## rhombohedral B5PAs3Sb (R3m)
PET-OMat-S (machine-learned potential) results
VRH shear modulus G: 109.7 GPa
E_VRH: 254.3 GPa
C11: 275.7 GPa
C12: 51.54 GPa
C13: 39.87 GPa
C33: 303.7 GPa

## chalcopyrite CuBS2
r2SCAN results
VRH shear modulus G: 69.19 GPa
E_VRH: 174.7 GPa
C11: 187.7 GPa
C12: 87.78 GPa
C13: 93.22 GPa
C33: 179.1 GPa

## rhombohedral Pd4Co3CuO8 (palladium cobalt copper oxide) (R-3m)
CHGNet 0.3.0 (machine-learned potential) results
VRH shear modulus G: 26.36 GPa
E_VRH: 74.96 GPa
C11: 185.4 GPa
C12: 119.6 GPa
C13: 143.9 GPa
C33: 328.4 GPa

## cubic BeZn3Se4 (beryllium zinc selenide) (P-43m)
HSE06 results
VRH shear modulus G: 34.08 GPa
E_VRH: 87.30 GPa
C11: 96.54 GPa
C12: 51.28 GPa
C44: 44.85 GPa
Poisson's ratio (Voigt–Reuss–Hill average): 0.281

## tetragonal Ca2RhPd3Ge4 (calcium rhodium palladium germanide) (P-4m2)
PET-OMat-S (machine-learned potential) results
VRH shear modulus G: 26.37 GPa
E_VRH: 72.16 GPa
C11: 114.6 GPa
C12: 64.01 GPa
C13: 87.95 GPa
C33: 133.2 GPa

## hexagonal ScCu3Ga2 intermetallic (P6_3/mmc)
MACE-MPA-0 (machine-learned potential) results
VRH shear modulus G: 35.56 GPa
E_VRH: 95.47 GPa
C11: 175.6 GPa
C12: 87.96 GPa
C13: 61.03 GPa
C33: 147.5 GPa

## orthorhombic ordered Zr0.5Ti0.5MoGe (Pmn2_1)
PET-OMat-S (machine-learned potential) results
VRH shear modulus G: 91.30 GPa
E_VRH: 231.5 GPa
highest Γ-point phonon frequency of the simulation cell: 310.8 1/cm
ΔH_mix relative to ZrMoGe (Pnma) and TiMoGe (Pnma): 10.41 meV atom⁻¹
Poisson's ratio (Voigt–Reuss–Hill average): 0.268
isotropic aggregate V_P: 6.063 km/s

## monoclinic RhPoBr (C2/m)
PET-MAD-S 1.6+D3(BJ) (machine-learned potential) results
VRH shear modulus G: 17.60 GPa
E_VRH: 45.61 GPa
Poisson's ratio (Voigt–Reuss–Hill average): 0.296